Calculated properties

- antipolar orthorhombic (Pbca) HfO2 with Y on 12.5% of the cation sites and compensating vacancies on 3.12% of the O sites, clamped to the polar phase's (001) plane at +2% biaxial strain, in its own lowest orientation, one quasi-random Hf28Y4O62 cell: HSE06 on r2SCAN+rVV10 geometries (remark: not checked against measurements) calculated band gap (counting any defect levels) 5.54 eV
- rocksalt (RS) AlN supercell with substitutional doping of 8.33 Ti per 100 cations and 8.33 C per 100 anions, stress-free, one quasi-random Al44Ti4C4N44 cell: HSE06 on r2SCAN+rVV10 geometries (remark: this method missed its lab check) calculated band gap (counting any defect levels) 2.37 eV
- parallel-oriented AlS-on-HfS2 heterobilayer (GaSe-type AlS), AbC-BccB, sites lettered from the bottom, anions in capitals, strained to a common lattice: HSE06 on r2SCAN+rVV10 geometries (remark: not checked against measurements) calculated band gap 1.66 eV
- monolayer MgBr2 on monolayer SnSe2 (parallel, AbC BcA stacking), sites lettered from the bottom, anions in capitals, strained to a common lattice: rev-vdW-DF2 with spin-orbit coupling (remark: not checked against measurements) calculated band gap 0.63 eV
- erbium-doped HfO2 in the polar Pca2_1 phase, Er on 6.25% of cation sites with compensating V_O on 1.56% of O sites, (111) film at 0% biaxial strain, one quasi-random Hf30Er2O63 cell, uniform polarization reversal with the polar and spacer layers swapping roles: HSE06 on r2SCAN+rVV10 geometries (remark: 4f levels left out) calculated band gap (at the transition state) 5.42 eV
- NaCl-type GaN with Cr substituting 8.33% of the cations, stress-free, one quasi-random Ga44Cr4N48 cell: DFT-PBEsol (remark: the same calculation in HSE06 missed its lab check; an electronic state is unsure) calculated band gap (counting any defect levels) 0.01 eV
- antipolar orthorhombic (Pbca) HfO2 with Al on 6.25% of the cation sites and Ta on 6.25% of the cation sites, clamped to the polar phase's (001) plane at +2% biaxial strain, in its own lowest orientation, one quasi-random Hf28Al2Ta2O64 cell: HSE06 on r2SCAN+rVV10 geometries (remark: not checked against measurements) calculated band gap (counting any defect levels) 5.23 eV
- Mg-Mo codoped zincblende GaN with 12.5% and 4.17% of the cations replaced, respectively, stress-free, one quasi-random Ga40Mg6Mo2N48 cell: r2SCAN+rVV10 (remark: the same calculation in HSE06 missed its lab check) calculated band gap (counting any defect levels) 0.81 eV